Calculations on cobalt hexafluorozirconate (CoZrF$_{6}$) [R$\bar{3}$, #148] with r2SCAN+rVV10 yield a density of 4.05 g/cm³, an energy above competing phases of 43 meV/atom and a cohesive energy of 5.40 eV/atom.
With r2SCAN, we obtain for Zn$_{8}$Se$_{7}$S [F$\bar{4}$3m, #216] a formation energy of -0.9 eV/atom.
Calculations on neodymium orthoferrite (NdFeO$_{3}$) [Pnma, #62] with r2SCAN+U, without spin-orbit coupling, averaged at 300 K, over all directions yield a mean hole mass of 1.54 mₑ.
Calculations on Th3P4-type La$_{3}$Se$_{4}$ with r2SCAN yield a net magnetic moment of 0.0 μB/atom.
With r2SCAN+D4, we obtain for Zn2Si2As3P [C2] a formation energy of -0.3 eV/atom.
With the study of adsorption in HSE06+D4 (starting from r2SCAN+rVV10's structures), we obtain for SnHgRb2Te4(110) [I-42m, no. 121] an adsorption energy of CO by HSE06+D4 of -0.32 eV.
Calculations on Sc16TiGe15O56 [R-3m] with HSE06 yield a calculated band gap of 4.9 eV.
With r2SCAN, we obtain for Ti6CN5 [C2/m] a shear modulus of 205 GPa and a Young's modulus of 497 GPa.